At the r2SCAN on r2SCAN+rVV10 geometries level, an unsupported 6-cation-layer (100) slab cleaved from ferroelectric o-ZrO₂ (Pca21) (P along c, 1×2 supercell, clean faces, 1 Hf_Zr per 51 Å² cell, dopants in the subsurface cation layer) (remark: not checked against measurements; the doped film is only metastable) shows a solution energy (taking up monoclinic HfO2 and giving off monoclinic ZrO2) of 0.033 eV per Hf and a change on doping in the vacuum-level step (face near the dopants minus far face) of -0.02 eV.
At the r2SCAN on r2SCAN+rVV10 geometries level, a freestanding rutile-type GeO₂ (P42/mnm) nanosheet with (110) faces and a thickness of 6 cation layers (unpassivated slab, 2×1 in-plane supercell, 1 Hf in place of Ge per 36 Å², dopants in the second cation plane) (remark: not checked against measurements) shows a solution energy (taking up monoclinic HfO2 and giving off rutile GeO2) of 1.342 eV per Hf and a change on doping in the vacuum-level step (face near the dopants minus far face) of -0.07 eV.